Computed values

rhombohedral Hg1 Se2 Zn1 (#166), in the unit cell of PbZnSe2 by DFT (PBEsol) => mean NN distance 2.793 angstrom, average of the 6 shortest interatomic distances from the Hg site 2.954 angstrom
NaCsGeF6 (F-43m) by r2SCAN meta-GGA (remark: doubtful: it includes the strain energy of another functional's geometry) => ΔHf -2.93 eV per atom
KLiNb2S6 (R32) by DFT (PBEsol) => cell volume per atom 20.5 Å^3/atom
orthorhombic As1 Ga1 In1 Sb1 (#25) by r2SCAN+rVV10 => cell volume per atom 28.4 Å^3/atom
cubic Ba1 Te1 (#225), in the unit cell of BaSe by PBE0@PBE => computed direct band gap 2.866 eV
rhombohedral C1 Cr1 N1 Nb1 (#160) by DFT (PBEsol) => net magnetization 0.48 μ_B/atom
ScAlO3 (R3c) by rigid-ion Morse (force field) => C44 95.56 GPa, Voigt-Reuss-Hill Poisson ratio ν_VRH 0.285, polycrystalline longitudinal elastic wave velocity vl 9.432 km/s, speed of sound (shear waves, polycrystal) 5.173 km/s, Debye characteristic temperature from elastic data 795.9 K [measured: ScAlO3 (perovskite, Pnma): longitudinal speed of sound 10.08 km/s (isotropic aggregate), transverse speed of sound 5.72 km/s (isotropic aggregate)]
S1 Sb4 Se5, freestanding sheet, uniaxially strained in-plane by +1.6%, normal to a shortest lattice vector by DFT (PBEsol) => EA 4.75 eV
rhombohedral N5 Sc4 Y1 (#166), +0.5% axial strain in the [0001] direction by DFT (PBEsol) => average lateral strain -0.095 %
orthorhombic O8 Ti3 Zr1 (#21), under +2.4% shear between [100] and [010] by DFT (PBEsol) (remark: doubtful: the cells may differ in a second way, such as a distortion that only some of them made, so their differences needn't come from the stated change) => electron band mass 0.67 mₑ
orthorhombic Cl1 I1 Tl2 (#38), -4.5% axial strain in the [100] direction by GLLB-SC => electron band mass 0.44 mₑ
B4NP2As (Amm2), at 12 GPa by r2SCAN meta-GGA => cell volume per atom 10.1 Å^3/atom
trigonal C1 N1 Ti1 V1 (#156) by DFT (PBE) => cell volume per atom 9.6 Å^3/atom
monoclinic Pt1 Ru2 (#15) by DFT-LDA => computed energy band gap 0.00 eV
MgMnGe2N4 (Cm) by DFT (PBEsol) => density of states N(E) averaged over approximately EF ± 0.2 eV 0.145 states/eV per atom, near-EF spin polarization 57.96 %, maximum site-projected spin moment 4.097 μB
tetragonal Hf2 Li1 O6 Sb1 (#121), P = 4 GPa by HSE06@PBE => computed energy band gap 2.73 eV